crystal & symmetry & case & theory & result \\
\hline
gallium aluminum nitride (GaAlN$_{2}$) & Pmn2$_{1}$ & under biaxial strain of +1.5% in the (100) plane & PW91 & directional harmonic mean hole mass ⟨1/m$_{h}$*⟩⁻¹ 0.584 m_0 \\
magnesium zinc aluminum oxide (MgZnAl$_{4}$O$_{8}$) & Cm & under biaxial strain of -0.75% in the (001) plane & DFT (PBE) & directional harmonic mean hole mass ⟨1/m$_{h}$*⟩⁻¹ 3.589 m_0; strain energy per atom 1.019 meV atom⁻¹; average in-plane stress (σ$_{xx}$ + σ$_{yy}$)/2 (tensile > 0) -1.979 GPa \\
scandium nitride (ScN) & P6$_{3}$/mmc & - & GLLB-SC & directional harmonic mean hole mass ⟨1/m$_{h}$*⟩⁻¹ 0.447 m_0 \\
sodium lithium bromide (Na$_{4}$LiBr$_{5}$) & I4/mmm & - & DFT (PBEsol) & directional harmonic mean hole mass ⟨1/m$_{h}$*⟩⁻¹ 1.176 m_0; shear modulus (VRH average) 13.01 GPa; modulus of elasticity (Hill average) 32.80 GPa; elastic stiffness c11 39.12 GPa; elastic stiffness c12 19.98 GPa \\